Calculated properties

[HSE06 hybrid DFT] 4H-silicon carbide, Cr replacing Si, in its lowest form at each charge (remark: not checked against measurements): (0/−) thermodynamic transition level above the valence band edge = 2.41 eV, shift per unit pressure of the (0/-1) defect level measured from the valence band edge, ET − EV = 14 meV/GPa, d[EC − ε(0/-1)]/dP = -11 meV/GPa; vs observed: SiC (4H, P63mc): defect level below the conduction band 0.74 eV (for Cr, acceptor, Cr3 centre, DLTS and radiotracer)
[HSE06 hybrid DFT] baddeleyite-type hafnia, Hg replacing Hf, net spin 1 μB at charge +1 and 0 μB at charge 0: (+/0) thermodynamic transition level above the valence band edge = 1.06 eV, (+/0) thermodynamic transition level below the conduction band edge = 4.66 eV
[HSE06 hybrid DFT] B adatom on free-standing monolayer 2H-MoS₂ (remark: such values missed their lab check): (2+/+) thermodynamic transition level above the valence band edge = -0.25 eV, (2+/+) thermodynamic transition level below the conduction band edge = 2.47 eV, absolute (+2/+1) transition level (vacuum level = 0) = -6.63 eV
[HSE06 hybrid DFT] monoclinic zirconium dioxide, complex formed by H at an interstitial site and H at an interstitial site, in its lowest form at each charge (remark: the pair may not be bound; not checked against measurements): (2+/0) thermodynamic transition level above the valence band edge = 3.53 eV, shift per unit pressure of the (+2/0) defect level measured from the valence band edge, ET − EV = 2 meV/GPa, d[EC − ε(+2/0)]/dP = -6 meV/GPa
[r2SCAN with HSE06 band edges] β-silicon nitride, O replacing N, on the 2c site with 3 Si neighbours at a mean 1.73 Å (remark: the host's gap may be too narrow; this method missed its lab check): (+/−) thermodynamic transition level above the valence band edge = 4.00 eV, (+/−) thermodynamic transition level below the conduction band edge = 1.77 eV
[r2SCAN meta-GGA] wurtzite GaN [P63mc], Au on Ga's site, net spin 3 μB at charge +1 and 2 μB at charge 0 (remark: this method missed its lab check): (+/0) thermodynamic transition level above the valence band edge = 0.46 eV, (+/0) thermodynamic transition level below the conduction band edge = 1.91 eV
[DD-RSH-CAM] diamond cubic Si [Fd-3m], interstitial Ni (remark: a lower state may be missing; less sure for a partly filled d or f shell; this method missed its lab check): (+/0) thermodynamic transition level above the valence band edge = 0.97 eV, (+/0) thermodynamic transition level below the conduction band edge = 0.12 eV